Computed values

tetragonal CaKRbH<sub>4</sub> in I4mm; SevenNet-l3i5 (machine-learned potential); bulk modulus B 19 GPa